First-principles data

According to EAM (force field), tetragonal PtMo₄Ta₅ (space group P4/mmm) (remark: without LO-TO splitting) has a highest phonon wavenumber at q = 0 (without LO–TO splitting) of 217 cm^-1. According to r2SCAN, a vanadium substitutional on molybdenum (site 1 of 2) in monoclinic Mo₂Zn₃O₉ (space group P2₁/m) (1 in 4) has a total spin moment ms of the cell of 1 μ_B and a highest spin moment of any atom of 0.183 μ_B. According to WC, a phosphorus substitutional on nitrogen (P_N) (site 2 of 2) in monoclinic GaCaLiN₂ (space group P2₁/c) (1 in 16) (remark: doubtful: it includes the strain energy of another functional's geometry) has a substitution energy E_sub of 1.91 eV. At the r2SCAN level, P substituting for As (8-fold site) in Sr2Ag4SbAs3 (space group C222) (1 in 9) shows a density of electronic states g(E) within roughly 0.4 eV on either side of the Fermi level of 0.240 states/eV per atom. At the PBEsol level, Si substituting for Sn in Ag2Sn (space group C2/m) (1 in 12) shows a density of electronic states g(E) within roughly 0.4 eV on either side of the Fermi level of 0.324 states/eV per atom. At the r2SCAN level, Bi substituting for Si in Sr2ZnSi2O7 (space group P-421m) (1 in 8) shows a total spin moment ms of the cell of 1 μ_B and a highest spin moment of any atom of 0.365 μ_B. At the vdW-DF2 level, the tetragonal NiRh₅ (110) surface (space group P4/mmm) (7.5 Å film) shows a density of electronic states g(E) within roughly 0.2 eV on either side of the Fermi level of 2.119 states/eV per atom. At the PBEsol level, a neutral Ga interstitial in Sc2Pd2Ga (space group Immm) (30-atom cell, from the pure elements) shows an E_f of -0.21 eV.